Simulation summary

- a-InGaZnO4 (cooling rate 270 K/ps), O atom (bonded to 2 In and 1 Ga; to 3 In and 1 Ga without the defect; 2.34 Å from the defect) at an O vacancy holding two H (charge 0; as two H on metals; the missing O was bonded to 2 In and 1 Ga; nearest metals Ga at 1.8 Å, In at 2.3 Å, Zn at 2.8 Å, In at 2.9 Å and Zn at 3.5 Å): LAK on r2SCAN geometries (remark: such values missed their lab check; a learned potential made the glass; includes a lasting rearrangement of the glass) C_Q (e²qQ/h) of ¹⁷O 4.85 MHz